- amorphous InGaZnO4 of low density (5.24 g/cm³), In atom (bonded to 4 O; 3.97 Å from the defect) at an O vacancy holding one H (charge +1; as H on metal; the missing O was bonded to 2 Ga and 1 Zn; nearest metals Ga at 1.8 Å, Ga at 2.1 Å, Zn at 2.7 Å, In at 3.6 Å and In at 3.9 Å): LAK on r2SCAN geometries (remark: such values missed their lab check, which had only other elements; a learned potential made the glass) indium-115 quadrupolar coupling C_Q 276 MHz